{"formula": "InAl2NAs2", "sg": "Cm", "case": "at 8 GPa", "xc": "r²SCAN+SOC", "density of states within about 0.2 eV of the Fermi level [states/eV per atom]": 0.046}
{"formula": "PtNiSi4", "sg": "R-3m", "xc": "PBEsol+DMFT", "theoretical band gap [eV]": 0.00}
{"formula": "Ca6Cu2AuBi3", "sg": "Immm", "xc": "r²SCAN", "lattice constant a [Å]": 5.326, "lattice constant b [Å]": 7.537, "lattice constant c [Å]": 15.99, "density [g/cm³]": 6.164, "mean distance to the nearest neighbour [Å]": 3.248}
{"formula": "Ni2AgAl3", "sg": "P4/mmm", "xc": "r²SCAN", "resistivity times mean free path, ρλ (along c) [10⁻¹⁶ Ω m²]": 9.731}
{"formula": "KAgH2F4", "sg": "I422", "xc": "mBJ", "electron effective mass [electron masses]": 0.75}
{"formula": "TeSe3O8", "sg": "Ama2", "case": "-3% uniaxial strain along [010], other dimensions held", "xc": "DSH", "theoretical smallest direct gap [eV]": 5.957}
{"formula": "TeO2", "sg": "Fdd2", "experiment": "TeO2 (amorphous): optical gap 3.79 eV (bulk glass)", "xc": "r²SCAN", "theoretical band gap [eV]": 3.56}
{"formula": "Rb4HCl2Br", "sg": "P2/m", "case": "+0.5% uniaxial strain along [100]", "xc": "vdW-DF3-opt1", "volume [Å³ per atom]": 34.2}
{"formula": "MgTa2Se6", "sg": "Imm2", "xc": "WC", "volume [Å³ per atom]": 24.5}
{"formula": "Cd4Mg3Se2Te5", "sg": "R3m", "xc": "AK13", "electron effective mass [electron masses]": 0.34}
{"formula": "Cd7S4TeSe2", "sg": "Cm", "xc": "SevenNet-l3i5 (machine-learned potential)", "formation energy [eV per atom]": -0.61}
{"formula": "SrPbSO6", "sg": "P312", "xc": "optB86b-vdW", "formation energy [eV per atom]": -1.51}
{"formula": "MgCu5", "sg": "P6/mmm", "xc": "HSE", "volume [Å³ per atom]": 14.2}
{"formula": "TiAl3-type NbGa3", "case": "+0.8% uniaxial strain along [001]", "xc": "r²SCAN", "density of states within about 0.2 eV of the Fermi level [states/eV per atom]": 0.141, "Drude plasma energy (in the basal plane) [eV]": 2.064, "resistivity times mean free path, ρλ (mean over directions) [10⁻¹⁶ Ω m²]": 51.85, "resistivity times mean free path, ρλ (in the basal plane) [10⁻¹⁶ Ω m²]": 60.65, "resistivity times mean free path, ρλ (along c) [10⁻¹⁶ Ω m²]": 40.19, "energy relative to the unstrained cell [meV/atom]": 0.797}
{"formula": "InSnTe3", "sg": "P-31m", "xc": "DFT-LDA", "remark": "without LO-TO splitting", "highest zone-center phonon [cm⁻¹]": 204}
{"formula": "MgSc2N", "sg": "P63/mmc", "xc": "HSE", "remark": "doubtful: it includes the strain energy of another functional's geometry", "formation energy [eV per atom]": -1.02}
{"formula": "RbCa2TaO5", "sg": "Immm", "xc": "DSH", "theoretical band gap [eV]": 6.29}
{"formula": "GaB3As3Sb", "sg": "P3m1", "xc": "GGA-PBEsol", "shear modulus (Hill average) [GPa]": 73.52, "Young's modulus (Hill average) [GPa]": 178.5, "elastic constant C11 [GPa]": 198.9, "elastic constant C12 [GPa]": 63.41, "elastic constant C13 [GPa]": 35.44, "elastic constant C33 [GPa]": 273.6}
{"formula": "ordered Sc0.5Al0.5N", "sg": "Pmmn", "case": "+3% uniaxial strain along [100], other dimensions held", "xc": "DD-RSH-CAM", "theoretical band gap [eV]": 2.38}
{"formula": "Cd3Hg2S2Te3", "sg": "Imm2", "xc": "GGA-PBEsol", "bulk modulus [GPa]": 47}
{"formula": "Bi4O7", "sg": "P-1", "case": "-1.5% biaxial strain in the (100) plane", "xc": "GGA-PBEsol", "energy relative to the unstrained cell [meV/atom]": 4.039, "mean in-plane stress, positive in tension [GPa]": -2.881}
{"formula": "palmierite-type Ba3Nb2O8", "xc": "GGA-PBEsol", "mean electronic relative permittivity": 3.888, "long-wavelength refractive index (mean over directions)": 1.972, "birefringence (extraordinary less ordinary index)": 0.035}
{"formula": "CoNi2Fe3", "sg": "C2/m", "xc": "SevenNet-0 (machine-learned potential)", "bulk modulus [GPa]": 137}
{"formula": "MgCd4S2Se3", "sg": "R3m", "case": "-3% uniaxial strain along [0001]", "xc": "r²SCAN+rVV10", "volume [Å³ per atom]": 26.2}